Calculations on COOH adsorbed on the Mo(321) surface precovered with 6.3 × 10^14 Br atoms/cm² (periodic surface cell of 1.11 square nanometres) with r2SCAN+rVV10//rev-vdW-DF2 (remark: the same calculation in rev-vdW-DF2 missed its lab check on clean surfaces) yield a formation energy taking H2O(g), CH4(g) and H2(g) as reference states of 1.19 eV and a change in E_ads with respect to the pristine surface (positive = less strongly bound) of 0.77 eV.

Calculations on F_O in amorphous Ga-Zn oxide (Ga:Zn = 5:1) (in place of an O atom that had three Ga neighbors at 1.85, 1.86 and 1.96 Å, Fermi level at the bottom of the conduction band, with 1/2 F2 and 1/2 O2 as references) with r²SCAN (remark: a learned potential made the glass; not checked against measurements; one site in one model; may include the glass's own relaxation; includes a lasting rearrangement of the glass) yield a defect formation energy, q = +1 of -0.48 eV.

With rev-vdW-DF2, we obtain for CCHCHCHC* on Al/Ru-terminated RuAl(110) (remark: this method missed its lab check) an energy of formation from CH4(g) and H2(g) of 4.62 eV.

Calculations on interstitial H near the interface of amorphous HfO2 on monolayer WS2 (0.4 Å into the monolayer WS2 from interface 1, bonded to 1 O at charge +1, bonded to 1 Hf at charge -1, Fermi level at the VBM of monolayer WS2, against H2 molecules) with r2SCAN+rVV10 (remark: one site in one model; not checked against measurements) yield a formation energy (q = +1) of -1.70 eV and a formation energy (q = 0) of 1.83 eV.

With HSE06, we obtain for near-interface V_O, a-Al2O3 on bixbyite In2O3(001) (7.2 Å into the bixbyite In2O3 from interface 2, at a site bonded to 4 In, Fermi level at the VBM of bixbyite In2O3, against O2 molecules) (remark: one site in one model; not checked against measurements) a formation energy (q = +2) of -1.58 eV, a formation energy (q = +1) of 1.19 eV and a formation energy (q = 0) of 3.97 eV.

Calculations on a SiH2CH3 adsorbate on Si-terminated CoSi2(111) bearing 9.9 Cl atoms nm⁻² (periodic surface cell of 1.12 square nanometres) with RPBE//rev-vdW-DF2 (remark: the same calculation in rev-vdW-DF2 missed its lab check on clean surfaces; the surface itself rearranges; the layer rearranges into a higher form than its reference, and a lower one may exist; an adsorbed state may be short-lived; the layer has a lower arrangement that the search missed; may include a further rebuilding of the surface) yield a formation energy taking CH4(g), SiH4(g) and H2(g) as reference states of 1.98 eV and a change in E_ads with respect to the pristine surface (positive = less strongly bound) of 1.97 eV.

With HISS, we obtain for a Ga vacancy near the interface of pseudomorphic Al0.5Ga0.5N on GaN(0001) (3.6 Å into the GaN from interface 1, the Ga face, (0001), of GaN against Al0.5Ga0.5N, at a site bonded to 4 N, Fermi level at the VBM of GaN, against α-Ga) (remark: one site in one model; a hybrid's energy for a metal is a doubtful reference; not checked against measurements) a formation energy (q = 0) of 7.96 eV, a formation energy (q = -1) of 9.77 eV, a formation energy (q = -2) of 12.04 eV and a formation energy (q = -3) of 14.74 eV.

Calculations on CH2CH adsorbed on Si-terminated HfSi(210) (axes b < c < a) with RPBE//rev-vdW-DF2 (remark: the same calculation in rev-vdW-DF2 missed its lab check) yield an energy of formation from CH4(g) and H2(g) of 2.41 eV.

Calculations on CCH2CH2CCCHCHC adsorbed on the Ir(111) surface precovered with 3.9 × 10^14 N atoms/cm² (periodic surface cell of 1.03 square nanometres) with optB88-vdW//rev-vdW-DF2 (remark: the same calculation in rev-vdW-DF2 missed its lab check on clean surfaces) yield an energy of formation from CH4(g) and H2(g) of 8.17 eV and a change in E_ads with respect to the pristine surface (positive = less strongly bound) of 1.25 eV.

Calculations on SiH3SiH2SiH2 adsorbed on Si-terminated PtSi(011) (axes b < a < c) precovered with 5.1 F per nm² (1.58 nm² cell) with RPBE//rev-vdW-DF2 (remark: the same calculation in rev-vdW-DF2 missed its lab check on clean surfaces) yield an energy of formation from SiH4(g) and H2(g) of 0.71 eV and a change in E_ads with respect to the pristine surface (positive = less strongly bound) of 0.98 eV.

Calculations on an O vacancy in the interfacial region of orthorhombic Hf0.5Zr0.5O2(100) on amorphous Al2O3 (2.1 Å into the orthorhombic Hf0.5Zr0.5O2 from interface 1, at a site bonded to 2 Hf + 1 Zr, Fermi level at the VBM of orthorhombic Hf0.5Zr0.5O2, against O2 molecules) with HISS (remark: one site in one model; not checked against measurements) yield a formation energy (q = +2) of -3.17 eV, a formation energy (q = +1) of 1.55 eV, a formation energy (q = 0) of 6.67 eV, a formation energy (q = -1) of 12.95 eV and a formation energy (q = -2) of 18.91 eV.

Calculations on interstitial O near the interface of HfO2/SiO2 on Si0.5Ge0.5(001) strained to Si (0.8 Å into the amorphous SiO2 from interface 1, the upper (001) face of Si0.5Ge0.5 against SiO2, bonded to 2 Si at charge 0, bonded to 2 Si at charge -2, Fermi level at the VBM of Si0.5Ge0.5, against O2 molecules) with r²SCAN (remark: one site in one model; its rebonding leaves an atom further out short of a bond; not converged with the cell's size; not checked against measurements) yield a formation energy (q = 0) of -2.64 eV and a formation energy (q = -1) of -2.26 eV.

With HSE06, we obtain for V_Si near the SiO2/Si0.25Ge0.75(001) interface (Si0.25Ge0.75 strain-relaxed) (d = 8.0 Å from interface 1 into Si0.25Ge0.75, Ge_3Si_1 coordination, Fermi level at the Si0.25Ge0.75 valence-band maximum, Si reference) (remark: one site in one model; includes a wider rearrangement of the stack; not checked against measurements) a formation energy (q = -4) of 5.79 eV.

With rev-vdW-DF2, we obtain for CH3CCHC(CH3)O adspecies on the Al termination of Ni2Al3(10-11) (remark: this method missed its lab check) a formation energy taking CH4(g), H2O(g) and H2(g) as reference states of 3.07 eV.

With r²SCAN, we obtain for a vacant Si site near the boundary between Si2N2O and a Si(001) substrate (5.0 Å inside the Si as measured from interface 2, site with 4 bonds to Si, EF = 0 (VBM of Si), relative to elemental Si) (remark: one site in one model; a nearby site is lower; a lower state of another sort isn't counted; the carrier is trapped on other atoms nearby; not checked against measurements) a formation energy (q = -2) of 4.96 eV.

Calculations on SiH3SiHSiH3 adsorbed on the Si-terminated TaSi2(10-12) surface precovered with 11.8 Si atoms/nm² (periodic surface cell of 1.53 square nanometres) with RPBE//rev-vdW-DF2 (remark: the same calculation in rev-vdW-DF2 missed its lab check on clean surfaces) yield an energy of formation from SiH4(g) and H2(g) of -0.26 eV.

Calculations on V_O near the interfaces of SiO2 on polar-terminated Al0.25Ga0.75N (1.8 Å into the amorphous SiO2 from interface 2, the N face, (000-1), of Al0.25Ga0.75N against SiO2, at a site bonded to 1 Ga + 1 Si, Fermi level at the VBM of Al0.25Ga0.75N, against O2 molecules) with HSE06 (remark: one site in one model; the defect moves or rebonds away from this site; not converged with the cell's size; not checked against measurements) yield a formation energy (q = +2) of -0.51 eV and a formation energy (q = +1) of 2.51 eV.

With rev-vdW-DF2, we obtain for Ni(CH3CH(CH2)NC(CH3)NCH(CH3)CH3) adsorbed on Ni/Si-terminated NiSi(010) (axes b < a < c) (remark: this method missed its lab check) a formation energy referenced to solid Ni and gas-phase CH4, NH3 and H2 of 3.99 eV.

With r²SCAN, we obtain for an O vacancy near the interface of orthorhombic HfO2(100) on amorphous SiO2 (0.3 Å into the orthorhombic HfO2 from interface 1, at a site bonded to 2 Hf + 1 Si, Fermi level at the VBM of orthorhombic HfO2, against O2 molecules) (remark: one site in one model; includes a wider rearrangement of the stack; not checked against measurements) a formation energy (q = +1) of 3.46 eV.

Calculations on Cl_i defect in amorphous In-Ga-Zn oxide, cation ratio In:Ga:Zn = 2:1:1 (at a site where it rests at charge -1 as a chloride ion, with Cl bonded to Ga at 2.49 Å, In at 2.68 Å, In at 2.74 Å, In at 2.93 Å, Fermi level at the conduction band minimum, against ½Cl2) with HISS (remark: a learned potential made the glass; not checked against measurements; one site in one model; includes a lasting rearrangement of the glass) yield a defect formation energy, q = -1 of -0.88 eV.

With RPBE//rev-vdW-DF2, we obtain for SiH3SiH2 adsorbate on the Si-terminated (011) surface of IrSi (axis setting b < a < c) precovered with 8.9 Cl atoms per nm² (periodic surface cell of 1.57 square nanometres) (remark: the same calculation in rev-vdW-DF2 missed its lab check on clean surfaces) an energy of formation from SiH4(g) and H2(g) of 0.18 eV.

With r2SCAN+rVV10//rev-vdW-DF2, we obtain for atomic H adsorbed on Al-terminated γ-TiAl(110) precovered with 8.8 H per nm² (periodic surface cell of 1.37 square nanometres) (remark: the same calculation in rev-vdW-DF2 missed its lab check on clean surfaces; the slab's lower magnetic state isn't used) a formation energy with H2(g) as the reference state of -0.18 eV and a change in E_ads with respect to the pristine surface (positive = less strongly bound) of 0.45 eV.

With RPBE//rev-vdW-DF2, we obtain for Al(CH3CH(CH2)CH3)(Me-amd) adsorbed on Al/Cu-terminated η2-CuAl(001) (axes b < c < a) (Me-amd: N,N'-dimethylacetamidinate) (remark: the same calculation in rev-vdW-DF2 missed its lab check) a formation energy referenced to solid Al and gas-phase CH4, NH3 and H2 of 7.10 eV.

With HSE06, we obtain for interstitial H in amorphous In-Ga-Mg oxide (In:Ga:Mg = 1:1:1) (mean over 4 sites with 1 In + 1 Mg around the site, Fermi level at the conduction band minimum, against ½H2) (remark: a learned potential made the glass; not checked against measurements) a formation energy E_f of the -1 charge state (-1 state restricted to the hydride) of 0.59 eV.